* As1 Ni1 Sc1 (F-43m, No. 216), -1% biaxial strain in the (001) plane: r2SCAN0 calculated smallest direct gap 2.220 eV
* WOF3 (Cmcm), +2.4% biaxial strain in the (100) plane: optB88-vdW D(E) averaged from about 0.2 eV below to about 0.2 eV above EF 0.885 states/eV per atom, strain-induced change in total energy 18.25 meV per atom, average in-plane normal stress (+ tensile, − compressive) 8.980 GPa